First-principles data

1. orthorhombic PbGe$_2$Te$_3$ (space group Immm): PBEsol (remark: doubtful) direction-averaged hole mass m$_h$ (harmonic mean) 0.053 m_e
2. HfZr4O10 (space group I4/m): PBEsol (remark: doubtful) direction-averaged hole mass m$_h$ (harmonic mean) 0.702 m_e
3. triclinic V$_2$O$_5$ (space group P$\bar{1}$), biaxially strained by +2% in the (100) plane: PBE+D3(BJ) (remark: doubtful) direction-averaged hole mass m$_h$ (harmonic mean) 2.109 m_e
4. tetragonal ordered Na$_{0.5}$Li$_{0.5}$I$_3$O$_8$ (space group P$\bar{4}$), at a pressure of 5 GPa: PBE (remark: doubtful) direction-averaged hole mass m$_h$ (harmonic mean) 1.596 m_e
5. zinc-blende GeC (space group F$\bar{4}$3m): PBEsol direction-averaged hole mass m$_h$ (harmonic mean) 0.339 m_e, Voigt–Reuss–Hill shear modulus 151.7 GPa, Young's modulus E in the Hill approximation 357.3 GPa, elastic stiffness constant C$_{11}$ 326.3 GPa, elastic stiffness constant C$_{12}$ 113.9 GPa
6. orthorhombic ordered MnSe$_{0.5}$Te$_{0.5}$ (space group C222): LDA direction-averaged hole mass m$_h$ (harmonic mean) 1.258 m_e, largest atomic spin magnetic moment 4.404 μB
7. GeS, sheet: r²SCAN direction-averaged hole mass m$_h$ (harmonic mean) 0.635 m_e
8. rhombohedral ordered CdS$_{0.8}$Se$_{0.2}$ (space group R3m), at a pressure of 4 GPa: PBE direction-averaged hole mass m$_h$ (harmonic mean) 0.331 m_e
9. monoclinic ordered Mg$_{0.5}$Cd$_{0.25}$Hg$_{0.25}$Te (space group Cm), biaxially strained by +1% in the (010) plane: PBE direction-averaged hole mass m$_h$ (harmonic mean) 0.219 m_e, energy relative to the unstrained structure 1.195 meV/atom, average in-plane normal stress (+ tensile, − compressive) 0.569 GPa
10. tetragonal ordered PbZr$_{0.5}$Ti$_{0.5}$O$_3$ (space group P4mm): PBEsol direction-averaged hole mass m$_h$ (harmonic mean) 0.521 m_e
11. orthorhombic TaPb$_2$ScO$_6$ (space group Amm2): PBEsol direction-averaged hole mass m$_h$ (harmonic mean) 0.556 m_e, Voigt–Reuss–Hill shear modulus 52.90 GPa, Young's modulus E in the Hill approximation 138.3 GPa
12. clinopyroxene MgGeO$_3$ (space group C2/c), at a pressure of 1.5 GPa: rev-vdW-DF2 direction-averaged hole mass m$_h$ (harmonic mean) 2.101 m_e
13. ZrNI (space group R-3m): rev-vdW-DF2 direction-averaged hole mass m$_h$ (harmonic mean) 0.669 m_e
14. monoclinic PbSnCs$_2$Cl$_3$Br$_3$ (space group Pm), at a pressure of 3 GPa: PBE+D3(BJ) direction-averaged hole mass m$_h$ (harmonic mean) 0.194 m_e
15. orthorhombic ordered Sn$_{0.25}$Ge$_{0.25}$Si$_{0.5}$O$_2$ (space group Imm2), biaxially strained by -2% in the (010) plane: BLYP direction-averaged hole mass m$_h$ (harmonic mean) 1.415 m_e
16. tetragonal ordered AlAs$_{0.25}$Sb$_{0.75}$ (space group P$\bar{4}$m2): LDA direction-averaged hole mass m$_h$ (harmonic mean) 0.150 m_e